AgAuPd6 in P4/mmm, Cu_Pd center (next to 4 Ag and 8 Pd), 1 in every 24 substituted | r²SCAN | density of states within about 0.4 eV of the Fermi level 1.037 states/eV per atom
Cr2InTe4 in I41/amd, Sn substituting for Cr, 1 in 8 | r²SCAN | substitution energy 0.97 eV
LiCaBi in Pnma, (100) surface, 3.8 Å film | vdW-DF-C09 (remark: doubtful: it includes the strain energy of another functional's geometry) | surface energy 0.80 J/m2
CrGa2Sb2 (010) surface in Ibam, film thickness 17.5 Å | r²SCAN | work function 4.75 eV
AsGe2Hg2P3 in C2 | GGA-PBEsol | shear modulus (Hill average) 34.70 GPa | Young's modulus (Hill average) 89.58 GPa | Poisson's ratio (Hill average) 0.291 | longitudinal speed of sound in a polycrystal 4.273 km/s | transverse speed of sound in a polycrystal 2.320 km/s | elastic Debye temperature 271.0 K
CdS5SeZn5 in Cm, As_S center (site 1 of 5), 1 in every 15 substituted | HSE (remark: doubtful) | net spin moment of the cell 0.000 μB | largest spin moment on one atom 0.000 μB
CrIr5 in P-62m, (10-10) surface, 16.2 Å film | r²SCAN-L | theoretical band gap 0.00 eV
ordered GaSe0.5S0.5 in P-3m1, ultrathin sheet, layer count 2 | rev-vdW-DF2 | ionization energy 6.02 eV
GaIrZr4 in P4/mcc, V_Ga^{0} center, 24-atom simulation cell, with respect to the elemental phases | GGA-PBEsol | defect formation energy 2.54 eV
C4NbSi2Ti in P3m1, O_i^{0} center, 32-atom simulation cell, with respect to the elemental phases | r²SCAN | defect formation energy -1.69 eV
CuHfPd2 (110) surface in P4/mmm, film thickness 9.4 Å | GGA-PBEsol | surface energy 1.58 J/m2
TaSeS in Cm | MS-PBEl | density of states within about 0.4 eV of the Fermi level 0.472 states/eV per atom